r2SCAN meta-GGA predicts that MgAuSb in F-43m has a volume of 23 Å³ per atom.